At the r2SCAN+U+rVV10 level, F2O4V5 (P-3m1, trigonal) shows an atomic volume of 10.5 Å^3/atom. According to r²SCAN, AsOF (P31) has a calculated Eg (direct) of 5.30 eV. According to r2SCAN+rVV10, CuKTe2 (I-4m2, tetragonal) has an incompressibility of 39 GPa. According to r²SCAN, F4KLu (P4/mmm, tetragonal) has an atomic volume of 14.8 Å^3/atom.